DFT results

Compound & Symmetry & Method & Remark & Top optical phonon [cm-1] \\
\hline
vanadium iridium cobalt germanide (VIrCoGe) & P4mm & DFT-HSE06 & without LO-TO splitting & 348 \\